Simulation summary

SevenNet-0 (machine-learned potential) predicts that Ba2Y2AgAuSe2Te4 (space group Amm2) has an average volume per atom of 30.7 A^3/atom.
DFT-r2SCAN gives TaMoZn4 (space group F-43m) (on the lattice of ZrMoZn4) a total EPC strength λ of 0.395 and an electron MFP at 300 K of 5.051 nm.
DFT-r2SCAN gives Hf6CNO (space group P312) (remark: without LO-TO splitting) a highest-frequency Γ mode without LO–TO splitting of 602 cm^-1.
DFT-PBEsol gives Cu2PtNiAl2 (space group P4mm) a calculated VBM–CBM gap of 0.00 eV.
DFT-HSE06 predicts that D022 VPt3 has a density of electronic states g(E) within roughly 0.2 eV on either side of the Fermi level of 0.592 states/eV per atom, a degree of spin polarisation around EF of 55.61 % and a largest local magnetic moment (spin contribution) of 1.900 Bohr magnetons. Measurements on VPt3 (phase not stated) find an ordered moment of 1 μB (for V, 1.7 K, atomically ordered).
DFT-HSE06 gives MgCdSn2P2As2 (space group P1) (+3% uniaxial strain along [100], other dimensions held) (remark: without LO-TO splitting) a highest-frequency Γ mode without LO–TO splitting of 337 cm^-1.
DFT-HSE06 predicts that ordered Sr0.5Ca0.5Cd2Se3 (space group C2) (remark: doubtful: it includes the strain energy of another functional's geometry) has an energy of mixing ΔE_mix (reference states: SrCa5Se6 and SrCd5Se6, both in space group C2/m) of 12.79 meV per atom.
DFT-PBEsol predicts that ordered ThNBr0.5Cl0.5 (space group P4mm) has an average volume per atom of 19.7 A^3/atom.
LAK gives PbCl2 (space group P21/m) (+1% biaxial strain in the (100) plane) a ΔE vs. the undeformed cell of 0.542 meV per atom and a mean in-plane stress σ∥ (positive = tensile) of 0.311 GPa.
r2SCAN+rVV10 gives ordered MoS0.75Se0.25Te (space group P3m1) ((0001) plane strained biaxially by +1.6%, remaining dimensions unchanged) (remark: without LO-TO splitting) a highest-frequency Γ mode without LO–TO splitting of 421 cm^-1.
r2SCAN+D3(BJ) gives RbK2ScCl6 (space group R-3) (+0.5% uniaxial strain along [11-20]) a static dielectric constant κ of 5.6.
HISS predicts that the Ti-Nb-W-Al compound Ti4NbWAl6 (space group C2/m) has an average volume per atom of 15.8 A^3/atom.
DFT-r2SCAN predicts that the Mg-Ag-Pd compound Mg6Ag2Pd (space group P-3m1) (lattice parameters set to Mg6Rh2Pd values) has a room-temperature resistivity of 3.9 micro-ohm cm.
GAM predicts that HfZr2VN4 (space group Pmmm) has a calculated VBM–CBM gap of 0.00 eV.
DFT-HSE06 gives WZr3Se4Te4 (space group P3m1) (lattice parameters set to WMo3Se4Te4 values) a calculated VBM–CBM gap of 0.00 eV.
PET-MAD-S 1.6+D3(BJ) (machine-learned potential) predicts that hafnium disulfide (space group R-3m) has a κl,avg (300 K) of 12.67 W m⁻¹ K⁻¹, a lattice thermal conductivity κ⊥ (normal to c) at 300 K of 17.79 W m⁻¹ K⁻¹, a lattice thermal conductivity parallel to c (300 K) of 2.415 W m⁻¹ K⁻¹ and a mean phonon thermal conductivity κph at 300 K, excluding phonon-isotope scattering of 12.77 W m⁻¹ K⁻¹.
DFT-HSE06 predicts that BeZnGe2N4 (space group I-4) has an enthalpy of formation of -0.42 eV atom⁻¹.
DFT (LDA) predicts that the Sc-Pt-Au compound Sc3Pt2Au (space group P4/mmm) (remark: doubtful: it includes the strain energy of another functional's geometry) has an enthalpy of formation of -1.09 eV atom⁻¹.
optB88-vdW gives K3NaTe2 (space group P-4m2) an average volume per atom of 41.8 A^3/atom.
DFT-PBEsol predicts that Zn2BiSbO6 (space group R-3) has a ΘD (elastic) of 390.6 K.
DFT-HSE06 predicts that Cs3AuO (space group Pm-3m) has a calculated VBM–CBM gap of 0.79 eV.
DFT-r2SCAN gives In2Al5P3As4 (space group R3m) (ε = -4.5% along [0001], all other strain components zero) a ΔE vs. the undeformed cell of 23.18 meV per atom and a uniaxial stress (tension positive) of -7.209 GPa.
DFT-r2SCAN gives the lutetium indium gallium nitride LuIn4GaN6 (space group C2/m) a conduction-band effective mass of 0.10 m0.
r2SCAN+D3(BJ) predicts that ordered Cd0.25Zn0.5Hg0.25Se0.25Te0.75 (space group Cm) (ε_biax = +2% in the (001) plane) has a ΔE vs. the undeformed cell of 3.668 meV per atom and a mean in-plane stress σ∥ (positive = tensile) of 0.972 GPa.
PBEsol+DMFT gives the Ta-V compound Ta4V3 (space group P6/mmm) a largest local d moment surviving at long times in the paramagnet of 0.208 Bohr magnetons, a largest instantaneous d-electron local moment of 1.862 Bohr magnetons and a ratio of the quasiparticle effective mass to the band mass of 1.130.
r2SCAN+SOC predicts that Ag3SeF2 (space group Immm) has a density of electronic states g(E) within roughly 0.2 eV on either side of the Fermi level of 0.248 states/eV per atom.
DFT-r2SCAN gives chalcopyrite-type CuPN2 (under uniaxial strain of -3.6% in the [001] direction) a lowest zone-centre optic mode frequency (negative when imaginary) of 112.1 cm^-1, a mean high-frequency relative permittivity of 6.011, a polarization-averaged long-wavelength refractive index of 2.452 and a refractive index difference ne − no of -0.054.
PBEsol+D3(BJ) predicts that Mg2SSe (space group R-3m) has an average volume per atom of 18.1 A^3/atom.
rev-vdW-DF2 predicts that the V-Pd-Pt compound VPd2Pt (space group P4/mmm) has a magnetic moment per atom of 0.30 Bohr magnetons per atom.
SevenNet-l3i5 (machine-learned potential) predicts that ordered Rb0.5K0.5TlAu2Te2 (space group C2/m) has an enthalpy of formation of -0.48 eV atom⁻¹.
r2SCAN-L predicts that Pt3NbSe2Te6 (space group P3m1) (remark: doubtful: it includes the strain energy of another functional's geometry) has an enthalpy of formation of -0.16 eV atom⁻¹.
DFT (LDA) gives the Hf-Ir-Zn compound HfIr2Zn (space group P4/mmm) an enthalpy of formation of -0.75 eV atom⁻¹.